DFT results

- ferroelectric LiTaO3 (R3c), W on Ta's site: hybrid DFT (HSE06) (remark: spin-orbit coupling matters here, and is left out; a less sure level; less sure for a partly filled d or f shell; the host's gap is unsure) transition level above valence band (+1/0) 4.22 eV, transition level below conduction band (+1/0) 1.26 eV, transition level above valence band (0/-1) 4.50 eV, transition level below conduction band (0/-1) 0.98 eV, transition level above valence band (-1/-2) 4.80 eV, transition level below conduction band (-1/-2) 0.68 eV
- freestanding buckled arsenene monolayer with one adsorbed Ti atom: dielectric-dependent range-separated hybrid r²SCAN (remark: depends on the cell's size; such values missed their lab check) transition level above valence band (+1/0) 0.81 eV, transition level below conduction band (+1/0) 2.28 eV, transition level relative to the vacuum level (+1/0) -5.49 eV
- c-elemental silicon, substitutional scandium, M_tot = 0 μ_B at q = +1, M_tot = 1 μ_B at q = 0, metastable state at q = 0: DFT (r2SCAN) (remark: it has rearranged away from the named sites; this method missed its lab check) transition level above valence band (+1/0) 0.23 eV, transition level below conduction band (+1/0) 0.55 eV
- beta-trisilicon tetranitride (P63/m, No. 176), tin-on-silicon substitution: DD-RSH-CAM transition level above valence band (0/-2) 5.08 eV, transition level below conduction band (0/-2) 1.80 eV